Simulation summary

## Ru7Pt (P4/mmm, tetragonal)
PBEsol results
remark: doubtful
refractive index at a wavelength of 589 nm: 3.547
extinction coefficient k at 589 nm: 6.061
extinction coefficient k at 193 nm: 2.317

## Y4CNS2 (P2/m, monoclinic), (001) biaxial strain, ε = -0.8%
HSE03 results
computed band-gap energy: 0.0 eV

## Fe3Pd5 (Cmmm), spins alternating (100) planes
r2SCAN results
crystallographic density Dx: 10.28 g/cm3
⟨dNN⟩: 2.656 Å

## C6H10N2O4 (Ibam, orthorhombic), at p = 3 GPa
HSE06+D3(BJ) results
computed minimum direct energy gap: 2.415 eV

## Pb3SnCd2Te6 (P3m1, trigonal)
HSE06 results
remark: doubtful
computed band-gap energy: 0.3 eV

## 1T-HfSe2 (P-3m1, trigonal)
r2SCAN+D3(BJ) results
polycrystalline shear modulus in the Voigt-Reuss-Hill approximation: 24.96 GPa
Hill Young's modulus EH: 60.59 GPa
elastic modulus C11: 128.0 GPa
elastic modulus C12: 25.04 GPa
elastic modulus C13: 8.24 GPa

## MoGe2 (P6222, hexagonal)
HSE06 results
elastic modulus C44: 123.3 GPa
Poisson's ratio (Voigt–Reuss–Hill average): 0.224
vL (polycrystal): 6.322 km s⁻¹
polycrystalline transverse sound velocity: 3.771 km s⁻¹
elastic-constant Debye temperature TD: 505.9 K

## Fe12Si5 (R32, rhombohedral)
r2SCAN results
crystallographic density Dx: 6.779 g/cm3
⟨dNN⟩: 2.316 Å
a: 6.631 Å
cell length c: 15.64 Å
d_avg (Fe site to first-shell neighbours): 2.614 Å

## Ba2Pb4HfO8 (I4/mmm, tetragonal), at p = 9 GPa
N12-SX results
computed band-gap energy: 1.8 eV

## C14H4Te12 (P-1, triclinic)
rVV10 results
volume: 21 Å³/atom

## In5Ga2NSb6 (R3m, rhombohedral)
PET-OMat-S (machine-learned potential) results
remark: without LO-TO splitting
maximum zone-center phonon frequency (no LO-TO splitting): 539 cm^-1

## Cu3Au-type PtNi3, strained +1.2% in shear between [110] and [001]
PBEsol results
electronic density of states near the Fermi level (within about 0.2 eV): 1.631 states/eV per atom
mean Fermi velocity ⟨vF⟩: 2.530 10⁵ m/s
spin polarization around the Fermi energy: -61.22 %
highest spin moment of any atom: 0.680 μB
strain energy: 0.741 meV/atom
tangential stress: 1.710 GPa

## Co3In2B2 (Cmmm, orthorhombic)
PBEsol results
vL (polycrystal): 5.376 km s⁻¹
polycrystalline transverse sound velocity: 2.657 km s⁻¹
elastic-constant Debye temperature TD: 394.6 K

## MnFe3Pd3Ni (Pmm2, orthorhombic)
r2SCAN results
longest Fe–neighbour distance in the first coordination sphere: 2.870 Å

## RaMnTeO6 (P312), at 6 GPa
HSE06 results
highest spin moment of any atom: 2.917 μB

## TaPt2S2Se4 (P3m1, trigonal), under uniaxial strain of +2% in the [11-20] direction, other dimensions fixed
HSE06+D3(BJ) results
computed band-gap energy: 0.0 eV